DFT results

According to HSE06 hybrid DFT, hexagonal LaAgSi (P6$_{3}$/mmc) has a calculated band gap of 0.00 eV.

According to HSE06 hybrid DFT, rhombohedral SrCeAsP (R3m) has a calculated band gap of 1.12 eV.

According to GW (G₀W₀@r2SCAN), Li3NbO4 (Pmn21) has a calculated band gap of 8.22 eV.

According to HSE06 hybrid DFT, tetragonal SrV$_{2}$F$_{12}$ (P$\bar{4}$m2) has a calculated band gap of 4.83 eV.

According to HSE06 hybrid DFT, monoclinic AgNpBr$_{4}$ (P2/m) has a calculated band gap of 2.97 eV.

At the HSE06 hybrid DFT level, C2H6N4S2 (C2/c) shows a calculated band gap of 4.69 eV.

According to HSE06 hybrid DFT, trigonal Cs$_{3}$Cd$_{2}$InBr$_{8}$ (P$\bar{3}$m1) has a calculated band gap of 2.73 eV.

At the r2SCAN+rVV10 level, monoclinic Na$_{3}$AcSc$_{2}$Te$_{6}$ (C2/m) shows a calculated band gap of 1.34 eV.

At the HSE06 hybrid DFT level, trigonal CaCd$_{2}$As$_{2}$ (P$\bar{3}$m1) shows a calculated band gap of 0.96 eV.

At the HSE06 hybrid DFT level, TlHg2MoF6 (Immm) shows a calculated band gap of 1.64 eV.

According to HSE06 hybrid DFT, Gd3U2O10 (Cm) has a calculated band gap of 2.33 eV.

According to HSE06 hybrid DFT, Rb3Np2PuTe6 (P-31m) has a calculated band gap of 1.96 eV.